CoCuSi4 (R-3m), Ge substituting for Si (10-fold site), under +4.5% of biaxial strain in the (0001) plane ({111} on the underlying cubic axes), 1 in 16 / DFT-PBEsol / lattice constant a 4.026 Å / lattice constant c 18.25 Å / mean distance from the doped site to its 10 nearest neighbours 2.643 Å / change in volume per atom 0.432 %
AlGa3In2Sb6 (Pmm2, No. 25), tellurium dopant on an antimony site (site 2 of 4), sublattice concentration 1/12 / DFT-PBEsol / lattice constant a 4.431 Å / lattice constant b 13.42 Å / lattice constant c 6.277 Å / mean distance from the doped site to its 4 nearest neighbours 2.805 Å / change in volume per atom 1.363 %
trirutile-type magnesium tantalate, zirconium dopant on a tantalum site, with 12.5% zirconium / DFT-PBEsol / lattice constant a 4.743 Å / lattice constant c 9.239 Å / mean distance from the doped site to its 6 nearest neighbours 2.079 Å / change in volume per atom 1.271 %
O8TiV3 (P2/m, No. 10), phosphorus dopant on an oxygen site (site 3 of 4), with 6.25% phosphorus / DFT-PBE / lattice constant a 4.777 Å / lattice constant b 2.992 Å / lattice constant c 9.352 Å / mean distance from the doped site to its 3 nearest neighbours 1.643 Å / change in volume per atom 9.651 %
As2In6P3Sb (P3m1, No. 156), tin dopant on an arsenic site (site 2 of 2), sublattice concentration 1/6 / DFT-PBEsol / lattice constant a 4.271 Å / lattice constant c 21.21 Å / mean distance from the doped site to its 4 nearest neighbours 2.727 Å / change in volume per atom 1.140 %
tetragonal tungsten disilicide, nickel dopant on a silicon site, 10% Ni-doped, under -3.6% (001) epitaxial strain / DFT-PBEsol / lattice constant a 3.089 Å / lattice constant c 8.063 Å / mean distance from the doped site to its 10 nearest neighbours 2.559 Å / change in volume per atom 1.532 %
CdZnSn2O6 (R3) / DFT (LDA) / lattice constant a 5.371 Å / lattice constant c 14.21 Å
akimotoite (magnesium metasilicate) (R-3, No. 148), gold dopant on a magnesium site, sublattice concentration 1/14 / DFT (LDA) / lattice constant a 4.715 Å / lattice constant c 13.56 Å / mean distance from the doped site to its 6 nearest neighbours 2.227 Å / change in volume per atom 1.656 %
ordered Sc0.5Al0.5N (P-3m1, No. 164), cadmium dopant on an aluminum site (site 1 of 2), sublattice concentration 1/12 / DFT-PBEsol / lattice constant a 3.044 Å / lattice constant c 14.87 Å / mean distance from the doped site to its 6 nearest neighbours 2.242 Å / change in volume per atom 2.078 %
zinc-blende gallium nitride (F-43m, No. 216) / DFT-PBE / lattice constant a 4.549 Å / density 5.907 g/cm³ / mean distance to the nearest neighbour 1.970 Å / mean distance from Ga to its 4 nearest neighbours 1.970 Å [measured: a = 4.5 Å (cubic), density = 6.095 g/cm³ (zincblende)]
Sn5Si9 (Cm) / DFT-PBE / lattice constant a 7.223 Å / lattice constant b 4.170 Å / lattice constant c 23.98 Å
ordered Mg0.25Zn0.75O (Pm-3m, No. 221), indium dopant on a zinc site, sublattice concentration 1/12 / DFT-PBE / lattice constant a 4.364 Å / mean distance from the doped site to its 6 nearest neighbours 2.205 Å / change in volume per atom 3.689 %
CSi5 (P-6m2) / DFT-r2SCAN / lattice constant a 3.577 Å / lattice constant c 18.08 Å
Ga2PAs (Pm), C substituting for As (site 1 of 3), 1 in 6 / DFT (LDA) / lattice constant a 6.604 Å / lattice constant b 3.820 Å / lattice constant c 9.412 Å / mean distance from the doped site to its 4 nearest neighbours 2.020 Å / change in volume per atom -4.965 %
MgZnO2 (Pmn21), Al substituting for Mg, under +2% of biaxial strain in the (001) plane ({0001} on the underlying hexagonal axes), 12.5% Al / DFT-PBEsol / lattice constant a 3.334 Å / lattice constant b 5.719 Å / lattice constant c 5.061 Å / mean distance from the doped site to its 4 nearest neighbours 1.813 Å / change in volume per atom 0.529 %
ordered Ge0.1Si0.9 (Cm, No. 8), gallium dopant on a silicon site (site 1 of 5), sublattice concentration 1/27 / DFT-PBEsol / lattice constant a 6.668 Å / lattice constant b 19.34 Å / lattice constant c 3.856 Å / mean distance from the doped site to its 4 nearest neighbours 2.385 Å / change in volume per atom 0.383 %
platinum disulfide (P-3m1, No. 164), phosphorus dopant on a sulfur site, -0.8% biaxial strain in the (0001) plane, 1/18 doping / PBE+D3(BJ) / lattice constant a 3.555 Å / lattice constant c 4.664 Å / mean distance from the doped site to its 3 nearest neighbours 2.391 Å / change in volume per atom -3.411 %
Al3C3In (P-6m2, No. 187), nitrogen dopant on a carbon site (4-fold site), with 16.7% nitrogen / DFT-PBEsol / lattice constant a 3.365 Å / lattice constant c 9.474 Å / mean distance from the doped site to its 4 nearest neighbours 2.052 Å / change in volume per atom -1.853 %
CuPt-ordered In0.5Ga0.5P (R3m, No. 160), lead dopant on an indium site, sublattice concentration 1/7 / DFT-PBEsol / lattice constant a 4.012 Å / lattice constant c 19.87 Å / mean distance from the doped site to its 4 nearest neighbours 2.642 Å / change in volume per atom 1.692 %
gallium telluride, sheet / DFT-PBEsol / lattice constant a 4.065 Å / lattice constant b 23.46 Å / height between the outermost atoms 5.455 Å
AlAs2In2P (Cm, No. 8) / DFT-PBE / lattice constant a 13.90 Å / lattice constant b 4.205 Å / lattice constant c 5.949 Å / β of the conventional cell 115.2 °
Ca4Sr3 (Cm, No. 8) / DFT-PBEsol / lattice constant a 6.942 Å / lattice constant b 4.006 Å / lattice constant c 22.86 Å / density 2.221 g/cm³ / mean distance to the nearest neighbour 3.930 Å / mean distance from Ca to its 12 nearest neighbours 3.969 Å
ordered PbS0.75Se0.25 (R-3m, No. 166) / DFT-PBE / lattice constant a 4.285 Å / lattice constant c 41.99 Å
HgSeTe2Zn2 (I-4m2, No. 119) / DFT-PBEsol / lattice constant a 4.282 Å / lattice constant c 18.25 Å